Formula; Symmetry; Case; Functional; Remark; Result
amorphous indium-gallium oxide (1:1 In:Ga); -; In atom (bonded to 6 O at 2.10 to 2.27 Å), defect-free, quenched sample 1; HSE06 on r2SCAN geometries; "such values missed their lab check, which had only other elements; a learned potential made the glass"; ¹¹⁵In NQCC (C_Q) 193 MHz
gas-phase oxygen transfer Ir(MeCp) + N2O → IrO(MeCp) + N2; -; -; r2SCAN-D4//ωB97X-D3(BJ); "the same calculation in ωB97M-V missed its lab check on activation energies; strong spin-orbit coupling is left out"; activation enthalpy at 298 K relative to the separated reactants on the triplet surface -140.6 kJ/mol
amorphous gallium-zinc oxide (2:1 Ga:Zn); -; "O atom (bonded to 2 Ga and 1 Zn; 2.72 Å from the defect) at an O vacancy (charge +2; the missing O was bonded to 1 Ga and 2 Zn; nearest metals Ga at 1.9 Å, Zn at 2.9 Å, Ga at 2.9 Å, Zn at 3.0 Å and Zn at 3.1 Å)"; LAK on r2SCAN geometries; "such values missed their lab check; a learned potential made the glass"; ¹⁷O NMR quadrupolar coupling parameter C_Q 5.11 MHz
reduced-density amorphous InGaZnO4 (ρ = 4.75 g cm⁻³); -; 24 Ga atoms, defect-free, quenched sample 4; r2SCAN; "not checked against measurements; a learned potential made the glass"; mean Ga 1s core-level binding-energy shift in the initial-state approximation for the 22 sites bonded to 4 O, with respect to the mean of all Ga sites 0.03 eV
fluorinated (-111) facet of m-ZrO2 carrying 18.0 F per square nanometre; -; reaction ZrH3* + F* + H2(g) → ZrH4* + HF(g) at a top Zr atom (originally bonded to already come out onto the surface, 6.4 Å from its site, and has 6 F), in a rebuilt form of the surface, 1.33 nm² cell; ωB97M-V//r2SCAN+rVV10; "not checked against measurements; includes a rearrangement of the surface; the surface has many rebuilt forms, and lower ones may exist; the surface is metastable, as it has a lower form"; reaction energy of the ligand's uptake 1.98 eV
reaction of the SiO2 model cluster Si(OSiH3)2(OH)-OSiH3 with two molecules of HF in water that breaks the Si–O bond; -; 3 further explicit waters, etchant at 1 mol/L, its parts already together, associative path; LC-ωPBE-D3(BJ)/SMD//B3LYP-D4; this method missed its lab check; "ΔG of the reactant complex vs. separated reactants (25 °C) 30.1 kJ/mol; Gibbs free energy of the first transition state (Si-F bond formation) relative to the separated reactants at 25 °C 69.4 kJ/mol; relative Gibbs energy of intermediate 1 (adduct, 25 °C, separated reactants = 0) 54.8 kJ/mol; Gibbs free energy change from the separated reactants to the second intermediate, an adduct, at 25 °C 50.6 kJ/mol; Gibbs energy ΔG of the post-reactive complex relative to the reactants at infinite separation (25 °C) 28.4 kJ/mol"
rhombohedral Bi2Te3; R-3m; C on Bi's site; r2SCAN+rVV10 with HSE06 band edges; "spin-orbit coupling matters here, and is left out; this method missed its lab check"; "E(0/-) - E_VBM 0.67 eV; E_CBM - E(0/-) 0.18 eV"
amorphous SiO2 film surface with an areal OH density of 4.1/nm²; -; "bis(cyclopentadienyl)dihydridomolybdenum adsorbed on a full inhibitor layer of (dimethylamino)trimethylsilane (bound by SiMe3(NMe2) + H* → SiC3H9* + C2H7N; 2.8 per nm²), less one molecule per cell,, 1.45 nm² cell"; HSE06-D3(BJ)//r2SCAN+rVV10; "not checked against measurements; one patch of a glass that a learned potential made; the slab has a lower form"; E_ads of the molecule (negative = bound) -0.81 eV
D019 MoRh3; P63/mmc, #194; -; r2SCAN + SOC + Boltzmann transport; the same calculation in r2SCAN missed its lab check; "ρph along the a axis at 295 K 20.6 micro-ohm cm; phonon-limited electrical resistivity along c at 295 K 20.1 micro-ohm cm; directionally averaged electron-phonon resistivity at 295 K 20.4 micro-ohm cm"
the gas-phase dissociative electron attachment e⁻ + TiCl3(OH) → TiCl2(OH)⁻ + Cl; -; -; ωB97M-V//ωB97X-D3(BJ); "not checked against measurements; unsure, as CCSD(T) disagrees; a structure keeps a stray imaginary mode"; thermochemical reaction threshold ΔE(0 K) 2.26 eV
Si (silicon); -; O_i-In_Si associate, charge +1, Cs symmetry, local vibrational mode: the 2nd highest of 2, mainly a stretch of Si-O; r2SCAN; the structure may be metastable in r2SCAN; "fraction of the mode's kinetic energy on a Si atom 1.67 Å from the defect's O atom 0.49; fraction of the mode's kinetic energy on a Si atom 1.63 Å from the defect's O atom 0.33; fraction of the mode's kinetic energy localized on the defect's O atom 0.15"
gas-phase Zr(OH)4 fragmentation yielding Zr(OH)3 and OH; -; -; PBE0-D3(BJ)//ωB97X-D3(BJ); not checked against measurements; bond cleavage energy at 0 K 5.23 eV
an antiparallel bilayer of HfSe2 midway between AbC AcB and AbC BaC stacking; -; at -2% biaxial strain, sites lettered from the bottom, anions in capitals; r2SCAN+rVV10; not checked against measurements; "relative stacking energy (AbC AcB set to zero) 12.56 meV per unit cell; d_int (distance between the layers' facing atomic planes) 3.271 Å"
the reaction SiHCl* → SiH* + Cl* on Si-terminated PtSi(011) (axes b < a < c); -; -; optB88-vdW//rev-vdW-DF2; the same calculation in rev-vdW-DF2 missed its lab check; ETS − EIS, with the adsorbed reactant as initial state 0.43 eV
monoclinic zirconia; P21/c, #14; La_Zr, charge +1, spin 1, about C1 symmetry, nucleus: Zr with 7 O at 2.05 to 2.21 Å, 2.05 Å from the atom with the most spin; PBEsol on HSE06 geometries; "a lower, rearranged state exists; the isotropic part is numerically unsure by about 3 MHz; the isotropic part lacks core polarization"; isotropic hyperfine parameter a for zirconium-91 5.50 MHz
gas-phase reaction Al(N(CH3)2)(C2H5)2 → AlH(C2H5)2 + CH3NCH2; -; -; ωB97M(2)//PBE0-D3(BJ); not checked against measurements; ΔH_298K of reaction 185.8 kJ/mol
c-[CH(O)CH2CH2CHCHCH2CH2CH]* + O* → c-[CCH(O)CH2CH2CHCHCH2CH2]* + OH* on Ir(111); -; -; rev-vdW-DF2; not checked against measurements; ΔEr (each adsorbed species calculated separately) -0.27 eV
B-doped polar orthorhombic HfO2 (Pca2₁) with B on 12.5% of cation sites and charge-compensating vacancies on 3.12% of O sites; -; stress-free, one quasi-random Hf28B4O62 cell, single domain, axis 1 the long one and 3 along the polarization as counted from fluorite; PBEsol; not checked against measurements; "elastic stiffness coefficient c44 (Voigt notation) 63 GPa; elastic stiffness coefficient c55 (Voigt notation) 62 GPa; elastic stiffness coefficient c66 (Voigt notation) 69 GPa"
β-silicon nitride; -; P_N, in its lowest form at each charge; r2SCAN; "its two charges lie on unlike sites or axes; not checked against measurements"; "E(2+/0) - E_VBM 0.95 eV; dε(+2/0)/dP, referenced to the VBM -5 meV/GPa; pressure coefficient of the (+2/0) transition level relative to the conduction band, as depth below the CBM 19 meV/GPa"
amorphous In-Zn oxide (In:Zn = 5:1); -; "O atom (bonded to 3 In; 3.26 Å from the defect) at interstitial H (charge -1; as H on metal; nearest metals In at 1.9 Å, In at 1.9 Å, In at 2.1 Å, In at 3.0 Å and In at 3.2 Å)"; HSE06 on r2SCAN geometries; "such values missed their lab check; a learned potential made the glass; usually not the lowest form at this charge"; ¹⁷O NMR quadrupolar coupling parameter C_Q 5.44 MHz
Al,Y-codoped t-ZrO2 (P42/nmc) with 3.12% Al and 3.12% Y on the cation sublattice and 1.56% of O sites vacant for charge compensation; -; stress-free, one quasi-random Zr30AlYO63 cell; r2SCAN+rVV10; this method missed its lab check; "tr(ε^S)/3 (static, relative) 41.2; smallest principal component of the clamped static dielectric tensor 19.8; intermediate principal static dielectric constant (strain-clamped) 49.5; highest principal component of the static clamped-strain permittivity 54.3"
isolated neutral Ar–Sn atom pair; -; lowest electronic state found, relative to the separate atoms; scalar-relativistic CCSD(T); not checked against measurements; "interaction energy at a separation of 0.6 Å 962.9 eV; interaction energy at a separation of 0.7 Å 570.4 eV; interaction energy at a separation of 0.8 Å 349.6 eV; interaction energy at a separation of 0.9 Å 225.3 eV; interaction energy at a separation of 1 Å 151.3 eV; interaction energy at a separation of 1.1 Å 104.1 eV"
the reaction CH2C(CH2)N* → CH2C(CH)N* + H* on Al-terminated θ-CuAl2(001); -; -; RPBE//rev-vdW-DF2; the surface itself rearranges; ETS − EIS, with the adsorbed reactant as initial state 2.09 eV
thermal ALD of Rh on Rh(111) using sequential pulses of Rh(acac)3, O3 and H2; -; doses: 10 Pa for 2 s then 100 Pa for 10 s then 100 Pa for 10 s, with 5 s purges, acac: acetylacetonate; a mean-field microkinetic model on r2SCAN+rVV10//rev-vdW-DF2 (worse than guessing on published processes); "this model missed its lab check; the model has no sink for the precursor's carbon, so any that stays limits growth; no sign that the precursor is stable; the slab's lower magnetic state isn't used"; top of the ALD temperature window over a 50 to 400 °C sweep 400 °C